Calculated properties

With PBEsol+D3(BJ), we obtain for CsK₂Na₄RbSe₄ (I4mm) (remark: doubtful: it includes the strain energy of another functional's geometry) a RbKNa₂Se₂–CsKNa₂Se₂ mixing energy (P4mm endmembers as reference) of 0.630 meV atom⁻¹.